DFT results

ωB97M-V//ωB97X-D3(BJ) run on gas-phase dissociation GeMe2(iPr)⁻ → GeMe2 + iPr⁻ (remark: not checked against measurements; a structure keeps a stray imaginary mode) finished: dissociation energy at 0 K = 3.32 eV